{"compound": "Ga(OH)3", "space_group": "R-3", "method": "r2SCAN", "n(H 1s) per atom summed over filled states": 0.3, "H 1s-band center vs. VBM (occupied states) [eV]": -5.06}